Task: estimate the GGA-PBEsol result for tetragonal VCuAu2Te4 [P-42m, #111].
Answer: energy of formation -0.15 eV per atom

Q: What does PBEsol+D3 give for tetragonal Cu2AgSbTe4 [I-42m, #121] (+0.75% (110) biaxial strain)?
A: The theoretical band gap is 0.00 eV.

Task: estimate the r²SCAN result for hexagonal Al2Cu4HfY [P-6m2, #187].
Answer: density of states within about 0.2 eV of the Fermi level 0.313 states/eV per atom

Q: What does r²SCAN give for NiIn2 [Fm-3m]?
A: The resistivity at 300 K is 4.9 μΩ cm.

Task: estimate the GGA-PBEsol result for hexagonal Ni6YP4 [P-6m2, #187].
Answer: bulk modulus 193 GPa

Q: What does GGA-PBEsol give for tetragonal Ga2AuZr [P4/mmm, #123] (pressurized to 1.5 GPa) (remark: without LO-TO splitting)?
A: The top optical phonon is 231 cm⁻¹.

Task: estimate the DFT-LDA result for tetragonal calcium selenogallate (CaGa2Se4) [P-42m, #111].
Answer: energy of formation -0.87 eV per atom

Task: estimate the BLYP result for rhombohedral ordered Sn0.375Si0.625 [R3m, #160] (pressurized to 8 GPa).
Answer: density of states within about 0.2 eV of the Fermi level 0.024 states/eV per atom